Simulation summary

Compound & System & Functional & Remark & Result \\
\hline
single H2 molecule in an interstitial position in amorphous In2O3 & mean across sites adjacent to voids & HSE06 (relaxed in HSE06) & a learned potential made the glass; not checked against measurements & lowest single-hop diffusion barrier for H2 (q = 0) 0.79 eV; minimum ΔE‡ for H2 → M–H + OH in one hop (charge state 0) 0.39 eV \\
an O vacancy holding one H in amorphous Ga-Zn oxide (Ga:Zn = 1:5) & mean over sites & DD-PBE0 & a learned potential made the glass; not checked against measurements & lowest single-hop barrier from metal-bound H to hydroxyl, charge state +1 1.43 eV; lowest single-jump barrier, M–H → M′–H, charge +1 1.53 eV \\
single hydrogen atom at an oxygen vacancy site in a-InGaZnO4 & site average & DD-PBE0 & a learned potential made the glass; not checked against measurements; in r2SCAN it would probably ionise first at some sites & lowest single-hop barrier from metal-bound H to hydroxyl, charge state +1 1.37 eV; lowest single-jump barrier, M–H → M′–H, charge +1 1.90 eV \\
amorphous gallium zinc oxide (Ga:Zn = 1:2 in atomic ratio) with interstitial hydrogen & site average & HSE06 (relaxed in HSE06) & a learned potential made the glass; not checked against measurements & smallest single-jump barrier for the proton to move to another O, charge +1 0.62 eV \\
H interstitial in amorphous Ga2O3 & averaged over 9 sites, each with 1 Ga neighbours & HSE06 & a learned potential made the glass; not checked against measurements & lowest single-hop barrier from metal-bound H to hydroxyl, charge state -1 1.24 eV \\
an O vacancy in amorphous Ga-Zn oxide (Ga:Zn = 2:1) & mean over sites & HSE06 (relaxed in HSE06) & a learned potential made the glass; not checked against measurements; in r2SCAN it would probably ionise first at most sites; a larger cell would probably lower r2SCAN's barrier at some sites & lowest single-step vacancy migration energy, charge state 0 1.84 eV \\
an O vacancy in amorphous In-Ga-Zn oxide (In:Ga:Zn = 5:1:3) & mean over 3 sites with 3 In + 1 Zn around the O site & HSE06 & a learned potential made the glass; not checked against measurements & lowest single-step vacancy migration energy, charge state +2 0.56 eV \\
V_O in a-In-Ga-Zn-O (In:Ga:Zn = 2:1:1) & site average & HSE06 & a learned potential made the glass; not checked against measurements & lowest single-step vacancy migration energy, charge state +2 0.63 eV \\
amorphous indium gallium oxide (In:Ga = 1:5 in atomic ratio) with interstitial hydrogen & averaged over 5 sites, each with 2 Ga neighbours & HSE06 & a learned potential made the glass; not checked against measurements; in r2SCAN it would probably ionise first at some sites & lowest single-jump barrier, M–H → M′–H, charge -1 0.63 eV \\
interstitial H2 molecule in a-InGaO with In:Ga = 2:1 & mean across sites adjacent to voids & DD-PBE0 & a learned potential made the glass; not checked against measurements & minimum ΔE‡ for H2 → M–H + OH in one hop (charge state 0) 0.73 eV; lowest single-hop diffusion barrier for H2 (q = 0) 1.19 eV \\
amorphous indium zinc oxide (In:Zn = 5:1 in atomic ratio) with interstitial hydrogen & averaged over 4 sites, each with 3 In neighbours & HSE06 & a learned potential made the glass; not checked against measurements; in r2SCAN it would probably ionise first at some sites; a larger cell would probably lower r2SCAN's barrier at some sites & lowest single-jump barrier, M–H → M′–H, charge -1 0.87 eV \\
interstitial H in a non-crystalline In-Ga-Zn mixed oxide (In:Ga:Zn = 5:1:6 by moles of metal) & site average & HSE06 & a learned potential made the glass; not checked against measurements & smallest single-jump barrier for the proton to move to another O, charge +1 0.62 eV \\
one H atom captured in an O vacancy in a-InGaZnO_x (In:Ga:Zn = 1:1:4) & site average & HISS & a learned potential made the glass; not checked against measurements; in r2SCAN it would probably ionise first at some sites & lowest single-hop barrier from metal-bound H to hydroxyl, charge state +1 1.65 eV; lowest single-jump barrier, M–H → M′–H, charge +1 1.94 eV \\
an O vacancy holding one H in amorphous Ga-Zn oxide (Ga:Zn = 1:1) & mean over sites & DD-PBE0 & a learned potential made the glass; not checked against measurements & lowest single-hop barrier from metal-bound H to hydroxyl, charge state +1 1.55 eV; lowest single-jump barrier, M–H → M′–H, charge +1 1.95 eV \\
H2_i molecule in a-In-Ga-Zn-O at an In:Ga:Zn atomic ratio of 1:1:2 & mean across sites adjacent to voids & HSE06 (relaxed in HSE06) & a learned potential made the glass; not checked against measurements & minimum ΔE‡ for H2 → M–H + OH in one hop (charge state 0) 0.51 eV; lowest single-hop diffusion barrier for H2 (q = 0) 0.90 eV \\
an O vacancy in amorphous In-Ga-Zn oxide (In:Ga:Zn = 1:2:1) & mean over sites & HSE06 (relaxed in HSE06) & a learned potential made the glass; not checked against measurements & lowest single-step vacancy migration energy, charge state +2 0.59 eV \\